4H-SiC, Mg_Si-N_C associate, 4H phase, +1 charge state, spin-1 state, on the C h site and the Si k site, near-Cs symmetry by r2SCAN on HSE06 geometries (remark: such values missed their lab check; not corrected for spin contamination) => electron spin dipole-dipole part of the fine-structure parameter D 1409 MHz, absolute value of the rhombic ZFS parameter E (spin-spin part) 173 MHz